Calculated properties

Compound	Symmetry	Case	Method	Defect formation energy [eV]
CuSrAs<sub>2</sub>O<sub>7</sub>	P2<sub>1</sub>/c	neutral vacancy on the Sr sublattice (V<sub>Sr</sub>), in the strontium-rich limit	DFT (r2SCAN)	10.91